r2SCAN meta-GGA predicts that W diffusing by the vacancy mechanism in Ta2AlC (P63/mmc) (substitutional on the Al site, paired with V_Al) has a local magnetic moment on W in the most stable configuration of 0.0 μ_B, a ground-state relaxation volume of 1.1 Å^3, a nearest tungsten-tantalum separation in the lowest-energy state of 2.80 angstrom and a nearest tungsten-aluminum separation in the lowest-energy state of 2.92 angstrom.
RPBE on rescaled PBEsol geometries predicts that tungsten as a solute on the (110) face of Mo (Im-3m) (W embedded in the topmost layer midway between steps, replacing one Mo, W–W spacing 8.1 Å parallel to the steps, which run along [1-11] between 11.5 Å terraces on non-reconstructed vicinal (5 4 -1)) has a W magnetic moment of 0.0 μ_B.